Task: estimate the HSE06 on r²SCAN geometries result for an O atom (bonded to 3 Zn at 1.93 to 1.96 Å) in low-density amorphous InGaZnO$_4$ (5.24 g/cm³) (defect-free, melt-quenched sample 5) (remark: such values missed their lab check; a learned potential made the glass).
Answer: oxygen-17 quadrupolar coupling C_Q -3.19 MHz